ωB97M-V/SMD//B3LYP-D4 with no outer waters predicts that [MoO(C₂O₄)(OH)(H₂O)₂] in water (distorted octahedral, doublet, ligand bound by 2 carboxyl O; ligand, in any protonation state: oxalate) has a HOMO energy of -9.365 eV, a LUMO energy (may be a diffuse state) of -0.605 eV, a continuum solvation energy of -198.4 kJ/mol and a dipole moment of 17.81 D.